Simulation summary

polar o-phase (Pca21) HfO2 (001) film with 6 layers of metal ions and vacuum on both sides, polar axis [001], (1×2) surface cell of 52 Å² with 2 × (OH⁻ adsorbed on the P+ surface, H⁺ on the P− surface) / HSE06 on r2SCAN+rVV10 geometries (remark: this method missed its lab check; sensitive to the arrangement of H; the k-mesh can miss a band edge) / IE from the bulk valence band edge (P⁺ face) 7.63 eV / ionization energy (IE) from the bulk VBM at the face with negative polarization charge 6.46 eV
a free-standing (111) film of 10 cation layers cut from polar orthorhombic (Pca21) ZrO2, polar axis c, with 1 × (OH⁻ added on the positive face and H⁺ added on the negative face) per 46 Å² cell / r2SCAN+rVV10 (remark: not checked against measurements; sensitive to the arrangement of H; the k-mesh can miss a band edge) / ionization energy (IE) of the surface toward which the polarization points 6.52 eV / ionization energy of the negative polar surface 5.90 eV / electron affinity of the positive polar surface 2.64 eV / electron affinity E_vac − E_C on the side with negative bound polarization charge 2.02 eV / calculated E_gap (counting any surface states) 3.9 eV